DFT results

Formula, Space group, Functional, Result
MgTi₃V₅O₁₆, P1, r2SCAN+U, elastic constant (C11) 288 GPa; elastic constant (C12) 104 GPa; elastic constant (C13) 62.1 GPa; elastic constant (C22) 294 GPa; elastic constant (C23) 81.7 GPa; elastic constant (C33) 159 GPa
Eu₅Si₃, I4/mcm, r2SCAN, elastic constant (C11) 82.0 GPa; elastic constant (C12) 21.6 GPa; elastic constant (C13) 26.1 GPa; elastic constant (C33) 49.8 GPa; elastic constant (C44) 30.1 GPa; elastic constant (C66) 31.8 GPa
YPdAl₄, Cmcm, r2SCAN, elastic constant (C44) 50.3 GPa; elastic constant (C55) 73.3 GPa; elastic constant (C66) 58.7 GPa
CaBiCrO₅, P2₁/c, r2SCAN+U, elastic constant (C44) 31.4 GPa; elastic constant (C55) 45.1 GPa; elastic constant (C66) 17.2 GPa; elastic constant (C15) -2.4 GPa; elastic constant (C25) 1.7 GPa; elastic constant (C35) -10.9 GPa
AgZnF6, R-3, r2SCAN, elastic constant (C11) 52.3 GPa; elastic constant (C12) -0.5 GPa; elastic constant (C13) 30.1 GPa; elastic constant (C33) 81.1 GPa; elastic constant (C44) 41.4 GPa; elastic constant (C14) -19.1 GPa
Ga₂Cr₄O₉, P3̄c1, r2SCAN+U, elastic constant (C11) 393 GPa; elastic constant (C12) 165 GPa; elastic constant (C13) 161 GPa; elastic constant (C33) 359 GPa; elastic constant (C44) 131 GPa; elastic constant (C14) -0.2 GPa
Sr2CaMoO6, P21/c, r2SCAN, elastic constant (C44) 68.6 GPa; elastic constant (C55) 60.7 GPa; elastic constant (C66) 70.2 GPa; elastic constant (C15) -2.2 GPa; elastic constant (C25) 8.7 GPa; elastic constant (C35) -11.4 GPa
Ba2ZnGeO, P21/m, r2SCAN+rVV10, elastic constant (C44) 28.5 GPa; elastic constant (C55) 26.3 GPa; elastic constant (C66) 22.2 GPa; elastic constant (C15) 2.7 GPa; elastic constant (C25) 0.6 GPa; elastic constant (C35) 8.7 GPa
CrTaTe4, C2/m, r2SCAN+rVV10, elastic constant (C44) 26.4 GPa; elastic constant (C55) 13.7 GPa; elastic constant (C66) 22.0 GPa; elastic constant (C15) -3.8 GPa; elastic constant (C25) -4.2 GPa; elastic constant (C35) -12.0 GPa
Ag₂ZnSiO₄, Pc, r2SCAN, elastic constant (C11) 149 GPa; elastic constant (C12) 99.7 GPa; elastic constant (C13) 111 GPa; elastic constant (C22) 117 GPa; elastic constant (C23) 94.9 GPa; elastic constant (C33) 170 GPa
Sr₃Au₈, Immm, r2SCAN, elastic constant (C11) 56.5 GPa; elastic constant (C12) 47.7 GPa; elastic constant (C13) 49.7 GPa; elastic constant (C22) 104 GPa; elastic constant (C23) 91.3 GPa; elastic constant (C33) 124 GPa
CuCdGaS₃, Cm, r2SCAN, elastic constant (C46) -7.7 GPa
DyNi(SO₄)(OH)₃, Pnma, r2SCAN+U, elastic constant (C11) 158 GPa; elastic constant (C12) 58.0 GPa; elastic constant (C13) 59.6 GPa; elastic constant (C22) 123 GPa; elastic constant (C23) 49.0 GPa; elastic constant (C33) 140 GPa
Sc₂CoZn, Cmcm, r2SCAN, elastic constant (C44) 44.6 GPa; elastic constant (C55) 61.9 GPa; elastic constant (C66) 66.3 GPa
Ba₄MnGa₂S₆F₄, Cmce, r2SCAN, elastic constant (C11) 84.6 GPa; elastic constant (C12) 37.6 GPa; elastic constant (C13) 39.5 GPa; elastic constant (C22) 100 GPa; elastic constant (C23) 34.8 GPa; elastic constant (C33) 72.5 GPa
MnFe₃Sn₂(PO₄)₆, R3, r2SCAN+U, elastic constant (C11) 234 GPa; elastic constant (C12) 133 GPa; elastic constant (C13) 87.9 GPa; elastic constant (C33) 169 GPa; elastic constant (C44) 49.3 GPa; elastic constant (C14) 4.5 GPa
La₆CoSn₂, Fm3̄m, r2SCAN, elastic constant (C11) 60.2 GPa; elastic constant (C12) 30.6 GPa; elastic constant (C44) 31.8 GPa
Na₂WO₂F₄, Pbcn, r2SCAN, elastic constant (C44) 19.4 GPa; elastic constant (C55) 22.1 GPa; elastic constant (C66) 20.8 GPa
CsSnSe3, P-1, r2SCAN+rVV10, elastic constant (C11) 63.5 GPa; elastic constant (C12) 8.6 GPa; elastic constant (C13) 25.7 GPa; elastic constant (C22) 15.8 GPa; elastic constant (C23) 11.9 GPa; elastic constant (C33) 38.8 GPa
C₂₁H₂₈Cl₆O₃, P1, r2SCAN+rVV10, elastic constant (C11) 18.6 GPa; elastic constant (C12) 6.9 GPa; elastic constant (C13) 8.8 GPa; elastic constant (C22) 19.2 GPa; elastic constant (C23) 10.6 GPa; elastic constant (C33) 29.0 GPa
Ni₅VO₄(BO₃)₂, Pmc2₁, r2SCAN+U, elastic constant (C11) 305 GPa; elastic constant (C12) 117 GPa; elastic constant (C13) 104 GPa; elastic constant (C22) 327 GPa; elastic constant (C23) 137 GPa; elastic constant (C33) 369 GPa
CoNiGe2, Pmc21, r2SCAN, elastic constant (C44) 126 GPa; elastic constant (C55) 131 GPa; elastic constant (C66) 91.9 GPa
Sr₂Mg₅Zn₅, Pmmm, r2SCAN, elastic constant (C11) 103 GPa; elastic constant (C12) 23.1 GPa; elastic constant (C13) 19.9 GPa; elastic constant (C22) 75.7 GPa; elastic constant (C23) 21.0 GPa; elastic constant (C33) 75.3 GPa
MnPt₃, P6₃/mmc, r2SCAN, elastic constant (C11) 339 GPa; elastic constant (C12) 167 GPa; elastic constant (C13) 154 GPa; elastic constant (C33) 347 GPa; elastic constant (C44) 53.8 GPa
Cs2AgNbS4, Fddd, r2SCAN+rVV10, elastic constant (C11) 65.0 GPa; elastic constant (C12) 13.2 GPa; elastic constant (C13) 7.8 GPa; elastic constant (C22) 25.4 GPa; elastic constant (C23) 12.3 GPa; elastic constant (C33) 26.4 GPa
orthorhombic tungsten ditelluride, -, r2SCAN+rVV10, elastic constant (C44) 0.2 GPa; elastic constant (C55) 19.0 GPa; elastic constant (C66) 54.0 GPa
C₉H₁₃CuIN₉S₃, P1̄, r2SCAN+rVV10, elastic constant (C24) -1.4 GPa; elastic constant (C25) 0.4 GPa; elastic constant (C26) 2.8 GPa; elastic constant (C34) 2.7 GPa; elastic constant (C35) -0.2 GPa; elastic constant (C36) 1.7 GPa
LuBiO₃, R3̄, r2SCAN, elastic constant (C15) -1.0 GPa
Na6SnI8, Fm-3m, r2SCAN+rVV10, elastic constant (C11) 35.3 GPa; elastic constant (C12) 7.2 GPa; elastic constant (C44) 7.4 GPa
Y₈Ge₅Se, I4̄, r2SCAN, elastic constant (C16) -3.9 GPa
SnAs4Se7, P-3m1, r2SCAN+rVV10, elastic constant (C11) 107 GPa; elastic constant (C12) 31.1 GPa; elastic constant (C13) 22.4 GPa; elastic constant (C33) 43.1 GPa; elastic constant (C44) 22.7 GPa; elastic constant (C14) 10.3 GPa
LaPdF₇, P2₁/c, r2SCAN, elastic constant (C11) 87.6 GPa; elastic constant (C12) 26.5 GPa; elastic constant (C13) 40.4 GPa; elastic constant (C22) 43.8 GPa; elastic constant (C23) 32.1 GPa; elastic constant (C33) 73.4 GPa